Q: What does LDA give for CdZrSi2O7 [C2]?
A: The theoretical smallest direct gap is 3.681 eV.

Q: What does r2SCAN give for trigonal Ba2IrPtO6 [P-3m1]?
A: The volume is 15 Å³ per atom.

Q: What does r2SCAN give for orthorhombic Nb3W3Mo2 [Cmm2] (uniaxial strain ε = +3% along [100])?
A: The volume is 17 Å³ per atom.

Task: estimate the MACE-MPA-0 (machine-learned potential) result for Ta11Cr [Cmmm].
Answer: lowest optical phonon at the zone centre (negative if imaginary) 75.15 cm⁻¹

Q: What does r2SCAN give for orthorhombic InGa2AlSb4 [Ama2] (remark: doubtful: the gap is so narrow that the bands may be inverted)?
A: The hole mass (harmonic mean over directions) is 0.077 m_e.

Task: estimate the MACE-MPA-0 (machine-learned potential) result for trigonal Co3Pd2Ni3 [P3m1].
Answer: bulk modulus 192 GPa

Q: What does r2SCAN give for famatinite Cu3SbS4 [I-42m] (uniaxial strain ε = +0.8% along [110])?
A: The lattice constant a is 5.392 Å, the lattice constant c is 10.69 Å, the density is 4.711 g/cm³, the mean distance to the nearest neighbour is 2.309 Å, the shortest distance from S to its first shell of neighbours is 2.289 Å and the longest distance from S to its first shell of neighbours is 2.443 Å.
In the lab, unstrained Cu3SbS4 (famatinite, I-42m) shows a = 5.38, c = 10.76 Å and a density of 4.687 g/cm³ (298 K, mineral, pycnometric).

Task: estimate the mBEEF result for LuAg2 [P6/mmm].
Answer: volume 21 Å³ per atom

Q: What does HSE06 give for CdN4H8Cl2 [C2/m]?
A: The density is 2.534 g/cm³, the mean distance to the nearest neighbour is 1.299 Å, the lattice constant a is 9.282 Å, the lattice constant b is 8.277 Å, the lattice constant c is 4.388 Å and the β of the conventional cell is 105.9 °.

Q: What does PET-MAD-S 1.6 (machine-learned potential) give for CaMoSe4 [I41/a]?
A: The lowest optical phonon at the zone centre (negative if imaginary) is 35.84 cm⁻¹.

Q: What does WC give for monoclinic TaNb3P4 [Cm] (remark: doubtful: it includes the strain energy of another functional's geometry)?
A: The formation energy is -1.1 eV per atom.

Task: estimate the revTPSS result for WO2 [C2/c] (remark: doubtful: it includes the strain energy of another functional's geometry).
Answer: formation energy -1.7 eV per atom
As measured, WO2 (monoclinic, P21/c) has a formation enthalpy of -589.5 kJ/mol (298 K).

Task: estimate the PBEsol result for Cd5Mg2Te7 [R3m].
Answer: electron effective mass 0.08 electron masses

Task: estimate the AM05 result for hexagonal AgBr [P63mc] (external pressure of 3 GPa).
Answer: theoretical smallest direct gap 0.929 eV
Experiment gives AgBr (phase not stated) at ambient pressure a smallest direct gap of 4.44 eV (4.2 K, exciton peak plus binding energy, optical absorption).

Task: estimate the r2SCAN result for orthorhombic In2SnS [Pmm2].
Answer: density 5.064 g/cm³ and mean distance to the nearest neighbour 2.730 Å

Q: What does rev-vdW-DF2 give for monoclinic MoTlOCl4 [C2] (uniaxial strain ε = +2% along [001])?
A: The volume is 24 Å³ per atom.